Crystal & System & Theory & Remark & Molecular adsorption energy (negative if bound) [eV] \\
\hline
Cu native-oxide surrogate, Cu$_{2}$O(100) with 5.6 bridging OH per square nanometer & ethanol adsorbed, A = 1.43 nm² per cell & optB88-vdW//r2SCAN+rVV10 & not checked against measurements & -0.76 \\